We ran TPSS on WNi3Ga2 [P4/mmm] and found that its electronic density of states near the Fermi level (within about 0.2 eV) is 0.607 states/eV per atom.